Simulation summary

LaB₂C₆ [P6/mmm, hexagonal] by DFT-r2SCAN (remark: doubtful: the cell and its end members may not have kept one structure) → mixing energy relative to LaC₈ and LaB₈ in the P6/mmm structure -325.5 meV/atom